First-principles data

Within r²SCAN, orthorhombic Fe6Ta5Ti (Immm) is found to have a volume of 14.2 Å³/atom.
V4P3 (Cmcm) was studied in r²SCAN, where its volume equals 13.2 Å³/atom.
trigonal Nb2AuS4 (P3m1) was studied in r2SCAN+rVV10, where its volume equals 18.7 Å³/atom.
Within r²SCAN, hexagonal Er5Si3 (P63/mcm) is found to have a volume of 23.5 Å³/atom.
monoclinic Ti2LiNa3Se6 (C2/m) was studied in r²SCAN, where its volume equals 21.6 Å³/atom.
Within r2SCAN+rVV10, monoclinic ThPb3Na2Se6 (C2/m) is found to have a volume of 27.9 Å³/atom.
Within r²SCAN, tetragonal CuPt2W (P4/mmm) is found to have a volume of 14.4 Å³/atom.
Within r²SCAN, orthorhombic Zn4AuRh3 (Pmmm) is found to have a volume of 13.8 Å³/atom.
Sc2Zr2Co3 (I213) was studied in r²SCAN, where its volume equals 17.2 Å³/atom.
Ba2PtCu (P21/m) was studied in r²SCAN, where its volume equals 30.8 Å³/atom.
triclinic C16H12N2O3 (P-1) was studied in r2SCAN+rVV10, where its volume equals 9.3 Å³/atom.
Within r²SCAN, hexagonal Ga2Cu3Y (P63/mmc) is found to have a volume of 16.0 Å³/atom.